DFT-PBE predicts that titanium tantalum carbide (TiTaC2) (R-3m, no. 166) has a formation energy of -0.84 eV/atom.
PET-OMAD-S (machine-learned potential) predicts that Fe2P-type palladium silicide has a formation energy of -0.77 eV/atom. In the lab, it shows a formation enthalpy of -240 kJ/mol (298 K).
DFT-PBE predicts that GaSc2PO7 (Cm, no. 8) (remark: doubtful: it includes the strain energy of another functional's geometry) has a formation energy of -2.69 eV/atom.
PBE+D3(BJ) gives zirconium diselenide (P63/mmc, no. 194) a formation energy of -1.19 eV/atom.
DFT-PBE gives AlGaSc2YN5 (Cm, no. 8) (remark: doubtful: it includes the strain energy of another functional's geometry) a formation energy of -1.24 eV/atom.
DFT (LDA) predicts that ferroelectric lithium niobate (R3c, no. 161) (remark: doubtful: it includes the strain energy of another functional's geometry) has a formation energy of -2.93 eV/atom. When LiNbO3 (R3c) is measured, the formation enthalpy is -1338 kJ/mol.
DFT-PBE gives β-Ga2O3 (C2/m) (remark: doubtful: it includes the strain energy of another functional's geometry) a formation energy of -1.80 eV/atom. Experiment gives Ga2O3 (C2/m) a formation enthalpy of -1083.5 kJ/mol (298 K).
DFT (LDA) gives ordered MgSi0.5Ge0.5As2 (I-4, no. 82) a formation energy of -0.27 eV/atom.
rev-vdW-DF2 gives BiSbS3 (Cm, no. 8) a formation energy of -0.38 eV/atom.
DFT (LDA) gives a sheet of TiOBr (Pmmn) (1 layer) a formation energy of -2.52 eV/atom.
LAK gives MgLaTl (P-62m) (remark: doubtful: it includes the strain energy of another functional's geometry) a formation energy of -0.36 eV/atom.
DFT-PBEsol gives ZrGeSi4N8 (C2/m, no. 12) a formation energy of -0.81 eV/atom.